Computed values

1. Mg2SnSe6Te, ultrathin sheet: GGA-PBE ΔHf -0.47 eV per atom
2. Pd2MnNiO4 in P2/m: optB88-vdW (remark: doubtful: it includes the strain energy of another functional's geometry) ΔHf -1.20 eV per atom
3. GeSi13 in Cm: GGA-PBEsol ΔHf 0.00 eV per atom
4. Sr6VMn3O14 in Amm2: PBE+U ΔHf -2.72 eV per atom
5. BiNi3F12 in Im-3m: PBE+U ΔHf -2.07 eV per atom
6. ZnCd3S4 in Pm, P1 order with 42% unlike pairs: GGA-PBEsol ΔHf -0.65 eV per atom
7. FeCoPtRh in Pmmm: BLYP (remark: doubtful: it includes the strain energy of another functional's geometry) ΔHf -0.03 eV per atom
8. Ti2Ta2Co5Ni in P4/mmm: SevenNet-0 (machine-learned potential) ΔHf -0.26 eV per atom
9. Ti3In2MnO9 in C2/m: PBE+U ΔHf -2.69 eV per atom
10. InAlPAs in P3m1: PBE+D3(BJ) ΔHf -0.29 eV per atom
11. MgAl2SnO6 in R32: LDA ΔHf -2.77 eV per atom
12. Hf6ZrC4N3 in R3m: r²SCAN ΔHf -1.50 eV per atom
13. Au2PdIn in P4/mmm: rSCAN (remark: doubtful: it includes the strain energy of another functional's geometry) ΔHf -0.30 eV per atom
14. RuV3O8 in Cmmm: GGA-PBE (remark: doubtful) ΔHf -2.04 eV per atom
15. InGa5PAs5 in Cm: PBE+D3(BJ) (remark: doubtful: it includes the strain energy of another functional's geometry) ΔHf -0.27 eV per atom
16. Si3Sb4 in Fd-3m: LAK (remark: doubtful: it includes the strain energy of another functional's geometry) ΔHf 0.52 eV per atom
17. BaPbAsBr in Pmm2: TPSS ΔHf -0.85 eV per atom
18. NiCdGa4Bi4 in C222: r²SCAN (remark: doubtful: it includes the strain energy of another functional's geometry) ΔHf 0.18 eV per atom
19. BaPbZr2O6 in Pmm2: LDA (remark: doubtful: it includes the strain energy of another functional's geometry) ΔHf -3.23 eV per atom
20. Ga2Al2Sb3As in Amm2: LDA (remark: doubtful: it includes the strain energy of another functional's geometry) ΔHf -0.17 eV per atom
21. ordered Hf0.5Ti0.5Si2 in Amm2: PW91 (remark: doubtful: it includes the strain energy of another functional's geometry) ΔHf -0.51 eV per atom
22. In3Al3P3Sb2As in Aem2: GGA-PBE ΔHf -0.29 eV per atom
23. TaMo5N6 in P3m1: MACE-MPA-0 (machine-learned potential) ΔHf -0.31 eV per atom
24. HfCl3 in P63/mcm: GGA-PBE (remark: doubtful: it includes the strain energy of another functional's geometry) ΔHf -1.75 eV per atom [measured: HfCl3 (phase not stated): formation enthalpy = -195 kcal/mol, or -2.11 eV/atom (298 K)]